{"compound": "Li4NCl", "space_group": "R-3m", "method": "rev-vdW-DF2", "electron effective mass [electron masses]": 0.40}
{"compound": "WNb", "space_group": "P2_1/m", "system": "at the lattice parameters of TaNb", "method": "r²SCAN", "electron-phonon coupling constant λ": 0.445, "electrons' mean free path at 300 K [nm]": 8.699}
{"compound": "GeAs2S4", "space_group": "R-3m", "method": "LDA", "remark": "doubtful", "hole mass (harmonic mean over directions) [m_e]": 0.282}
{"compound": "BaMg2Pb3S6", "space_group": "C2/m", "method": "GGA-PBEsol", "remark": "doubtful", "mean electronic relative permittivity": 8.795, "long-wavelength refractive index (mean over directions)": 2.966}